[DFT (PBEsol)] quartz-type germanium oxide: static permittivity = 6.4 [measured: GeO2 (phase not stated): static permittivity = 7.44 (in the basal plane, 298 K, infrared)]
[DFT (PBEsol)] GaBN2 [R3m]: static permittivity = 10.9
[DFT (PBEsol)] AlAsInP [Cm] (remark: doubtful): static permittivity = 12.8
[DFT (PBE)] Li₄OS [P4/mmm]: static permittivity = 13.4
[DFT (PBEsol)] bismuthyl iodide (BiOI) [Pnma]: static permittivity = 27.8
[DFT (PBEsol)] Al4Sb3P [P-43m] (remark: doubtful): static permittivity = 13.1
[DFT (PBE)] GaIn₂O₆Sc [P6̄m2]: static permittivity = 15.3
[DFT (PBEsol)] AlGaLa₂O₆ [I4/m]: static permittivity = 29.1
[DFT (PBEsol)] ordered Zr₀.₅Ti₀.₅O₂ [Pmc2₁]: static permittivity = 16.6 [measured: Zr0.5Ti0.5O2 (disordered (high-temperature form), Pbcn): static permittivity = 42.4 (ceramic, at 8.3 GHz, 94% dense, quenched, cation-disordered)]
[DFT (PBEsol)] Al₂KNaTe₄ [I422]: static permittivity = 15.6
[DFT (PBE)] ordered GaTe₀.₅S₀.₅ [Pmn2₁] (remark: doubtful): static permittivity = 14.4
[DFT (PBEsol)] AsBr₃Sr₃ [Pm3̄m]: static permittivity = 10.7